DFT results

At the LDA on r²SCAN+rVV10 geometries level, a free-standing (-111) film of 6 cation layers cut from monoclinic (P21/c) Hf0.5Zr0.5O2 (Hf and Zr in alternate planes, bare, doped with 2 Dy for Hf and 1 O vacancy per 44 Å² cell, dopants in the second cation layer) (remark: not checked against measurements; includes a move of the O vacancy to the surface) shows a solution energy per Dy from bixbyite-type (C-type) Dy2O3, precipitating monoclinic HfO2 of 0.031 eV per Dy and a doping-induced change in the vacuum level difference (dopant-side surface minus opposite surface) of -0.37 eV.

At the one-shot HSE06 on r²SCAN+rVV10 orbitals and geometries level, an unsupported 6-cation-layer ZrO2 (-111) slab cleaved from the monoclinic P21/c phase (clean surfaces, 2 Dy substituting for Zr and 1 O vacancy per 44 Å² cell, dopants in the surface cation layer) (remark: not checked against measurements) shows a solution energy per Dy from bixbyite-type (C-type) Dy2O3, precipitating monoclinic ZrO2 of -0.299 eV per Dy.